Simulation summary

We ran MACE-MPA-0 (machine-learned potential) on W5MoN6 (P3m1) (+1% (0001) biaxial strain) and found that its V/N is 11.9 Å^3/atom.

When CdPb4S5 (I4/mmm) is calculated with r²SCAN, the V/N is 25.8 Å^3/atom.